DFT results

Sr2MgS3 (space group Pnma) / r2SCAN meta-GGA / shear modulus 27.0 GPa / modulus of elasticity 68.6 GPa / ν 0.27 / density 3.32 g/cc / incompressibility K 49.5 GPa / universal anisotropy factor A_U 0.28
YGaS3 (space group Ama2) / r2SCAN+rVV10 shifted to the HSE06 gap / refractive index for 589 nm light polarised parallel to the a-axis 2.42 / refractive index along the b axis at 589 nm 2.31 / refractive index n_c at 589 nm 2.44
C7H12N6 (space group P-1) / r2SCAN+rVV10 / second-order elastic constant C45 -7.9 GPa / second-order elastic constant C46 -1.8 GPa / second-order elastic constant C56 3.2 GPa
Mg3RuIr2Sn3 (space group P-62m) / r2SCAN meta-GGA / reflectivity at 450 nm 39 % / reflectivity at 550 nm 50 % / reflectivity at 633 nm 51 % / reflectivity at 650 nm 53 %